formula & symmetry & system & theory & remark & result \\
\hline
sphalerite ZnTe & - & La-for-Zn substitution (La_{Zn}), in the growth limit that most favours this defect & r2SCAN+rVV10 with HSE06 band edges & further charges may be stable & formation energy with the Fermi level at midgap 2.17 eV \\
NdSeF & P4/nmm & (101) surface, ending in Se over F, from the bulk band edges & r2SCAN & 4f levels left out & valence band maximum below the vacuum level 5.9 eV \\
Cs2Li2GeO4 & P-1 & (010) surface, ending in CsO over Li, from the bulk band edges & r2SCAN & - & conduction band minimum below the vacuum level -1.0 eV \\
Ag2InGaO4 & P-3m1, No. 164 & Ga vacancy (V_{Ga}) & r2SCAN with HSE06 band edges & further charges may be stable & number of singly occupied orbitals in the +1 charge state 0.00; number of singly occupied orbitals in the -1 charge state 0.00; number of singly occupied orbitals in the -2 charge state 1; number of singly occupied orbitals in the -3 charge state 0.00 \\
Cu8SiSe6 & Pmn21 & Mg on Cu's site, site 2a at 0 0.09 0, in the growth that favours it most & r2SCAN with HSE06 band edges & By its imaginary polar vibration the perfect crystal would distort at 0 K, and these numbers are for the undistorted form & formation energy in the +1 charge state with the Fermi level at the valence band maximum 0.19 eV; formation energy in the 0 charge state with the Fermi level at the valence band maximum 1.48 eV \\
delta-GeS2 & I41/acd, No. 142 & (1 0 1) surface plane, S-terminated, with Ge, S, S, GeS and S beneath, from the bulk band edges & r2SCAN+rVV10 & - & valence band maximum below the vacuum level 5.9 eV \\
pyrochlore Y2Ge2O7 & - & native O interstitial (O_{i}) & r2SCAN with HSE06 band edges & - & zero-phonon transition energy for hole capture by the q = -1 defect 2.76 eV; relaxation energy E_rel (hole capture, initial charge -1) 1.82 eV; mean energy of the phonons coupled to hole capture by a centre of charge -1 42 meV; lower-bound Huang-Rhys factor for capture of a hole by the defect with charge -1 43.6; classical barrier ΔEb for non-radiative hole capture in the -1 charge state 0.12 eV; Eem (radiative h⁺ capture, initial charge -1) 0.94 eV \\
V2O3 & C2/c & O and V on each other's sites, charge: 0 & r2SCAN+U & ends as another defect, in which an exchanged atom lies far from the site that it was given & energy cost of swapping two nearby atoms 9.46 eV \\
Cu2O3 & Cmmm, No. 65 & (1 1 0) surface plane, O-terminated, with O and 2 Cu beneath & r2SCAN & - & work function 7.3 eV \\
KAuSe & Cmcm & self-trapped electron & r2SCAN+rVV10 & - & polaron self-trapping energy 0.01 eV; Ec − Et 1.05 eV; distortion energy E_dist 1.04 eV \\
Li4Ga3Si3O12Br sodalite & - & (2 1 1) surface plane, O-terminated, with O, a half-occupied layer of Li, Li (out of LiO) and GaSiO beneath, from the bulk band edges & r2SCAN & - & valence band maximum below the vacuum level 8.0 eV \\
K2NiF4-type Ba2ZrO4 & - & Ba vacancy (V_{Ba}) & r2SCAN with HSE06 band edges & further charges may be stable & E_ZPL (electron capture, initial charge -1) 3.54 eV; Franck-Condon shift dFC for capture of an electron by a center of charge -1 1.30 eV; mean phonon energy of the q → q − 1 electron-capture transition with q = -1 45 meV; lower limit on the Huang–Rhys factor for electron capture by a center of charge -1 29.1; classical barrier for nonradiative electron capture in the -1 charge state 0.97 eV; peak photon energy emitted if electron capture by the -1 charge state is radiative 2.24 eV \\
RhSi3P3 & P21, No. 4 & (0 0 1) surface plane, P-terminated, with SiP beneath & r2SCAN & - & perpendicular relaxation of the outermost phosphorus atoms away from the slab's central plane -0.01 Å \\
C4H5N9Zn & P21/c, No. 14 & H vacancy (V_{H}), at (0.15, 0.63, 0.75) on a 4e lattice site & HSE06 & - & (+/0) thermodynamic transition level above the valence band edge 2.15 eV; (+/0) thermodynamic transition level below the conduction band edge 3.47 eV; (0/-) thermodynamic transition level above the valence band edge 4.16 eV; (0/-) thermodynamic transition level below the conduction band edge 1.47 eV \\
1T-VSe2 & P-3m1, No. 164 & (0001) surface plane, Se-terminated, with V beneath & r2SCAN+rVV10 & - & site-projected magnetic moment of the outermost V atoms 1.24 Bohr magnetons \\
NbFeSb & F-43m, No. 216 & self-trapped hole polaron & r2SCAN & no self-trapped carrier was found & polaron self-trapping energy 0.00 eV \\
PuRu3B2 & P6/mmm & (10-10) surface, ending in B over 2 Ru and, on the other side, ending in PuRu over B & r2SCAN & - & average surface energy 2.21 J m-2; directionally averaged mean tensile surface stress f 0.2 N/m \\
L21 Ni2TaGa & - & (1 0 0) surface plane, terminated by 2 Ni, with TaGa beneath & r2SCAN & - & work function 4.7 eV \\
BaMg2O3 & Immm, No. 71 & (0 0 1) surface plane, BaO-terminated, with Mg beneath, from the bulk band edges & r2SCAN & - & valence band maximum below the vacuum level 3.4 eV \\
double perovskite La2NiRuO6 & - & neutral Ni vacancy (V_{Ni}), nickel chemical potential at its upper limit & r2SCAN+U & - & net moment change 4 Bohr magnetons \\
CoSb2-type RhP2 & - & neutral Rh vacancy (V_{Rh}), rhodium chemical potential at its upper limit & r2SCAN & ends as P on Rh's site beside a vacancy of P & formation energy without structural relaxation 6.09 eV; net moment change 0.9 Bohr magnetons \\
Zr3RuO & Cmcm, No. 63 & isolated Au impurity & r2SCAN & it replaces Ru & ΔH_sol at saturation -0.05 eV; ΔV 3.4 Å³ per solute atom \\
TmAu2 & I4/mmm, No. 139 & (1 0 1) surface plane, Au-terminated, with Tm beneath & r2SCAN & - & tensile surface stress τ averaged over in-plane directions 0.3 N/m \\
Li4WO5 & P-1, No. 2 & Cl-for-O substitution (Cl_{O}), lattice site 2i, frac. coords [0.28, 0.01, 0.25] & r2SCAN with HSE06 band edges & further charges may be stable & zero-phonon transition energy for hole capture by the q = 0 defect 3.91 eV; relaxation energy E_rel (hole capture, initial charge 0) 1.23 eV; mean energy of the phonons coupled to hole capture by a centre of charge 0 70 meV; lower-bound Huang-Rhys factor for capture of a hole by the defect with charge 0 17.5; classical barrier ΔEb for non-radiative hole capture in the 0 charge state 1.47 eV; Eem (radiative h⁺ capture, initial charge 0) 2.69 eV \\